Calculated properties

formula, space group, case, method, remark, result
Li2InGaS3Se, P1, -, r²SCAN+D3(BJ)-ATM, -, me* 0.32 m₀
ordered GeS₀.₂Te₀.₈, No. 12, -, SevenNet-l3i5 (machine-learned potential), -, lowest optical phonon frequency at Γ (imaginary shown as negative) -89.87 cm-1
BaTiNb2O8, P-3m1, +1.5% uniaxial strain along [11-20], r2SCAN, -, mean strain normal to the load axis -0.535 %
cesium silver oxide (CsAgO₂), No. 47, -, r²SCAN0, -, calculated smallest valence-to-conduction band gap at the same k-point 3.564 eV
Ta₂CN, No. 156, -, LDA, -, electronic DOS in a window of about ±0.2 eV centered on the Fermi energy 0.579 states/eV per atom; mean Fermi speed 3.605 10⁵ m/s
scandium silver fluoride (ScAgF₄), No. 123, -, PBEsol, -, incompressibility 100 GPa
LiZrIrSn, F-43m, -, WC, -, directionally averaged hole effective mass (harmonic mean) 0.655 m₀
ytterbium silver platinum antimonide (Yb₄Ag₃PtSb₄), No. 215, -, LAK, doubtful, electronic DOS in a window of about ±0.4 eV centered on the Fermi energy 0.308 states/eV per atom
Ti₂Ru₄NiAl₃ intermetallic, No. 99, -, PBEsol, -, heat of formation -0.70 eV/atom
ScLaZnIn intermetallic, No. 216, -, PBEsol, -, bulk resistivity at room temperature 66.8 uOhm cm
lithium potassium bismuth chloride (LiK₂BiCl₆), No. 146, -, HISS, -, atomic volume 27.8 A^3/atom
TaZnAg, P4/nmm, on the lattice of TaAuAg, r2SCAN, -, "electronic DOS in a window of about ±0.2 eV centered on the Fermi energy 0.563 states/eV per atom; orientationally averaged unscreened plasma frequency 4.924 eV; ħω_p,ab 5.534 eV; intraband plasma frequency ωp (E ∥ c) 3.389 eV; directionally averaged resistivity–mean free path product 11.87 10⁻¹⁶ Ω m²; resistivity–mean free path product in the basal plane 9.641 10⁻¹⁶ Ω m²"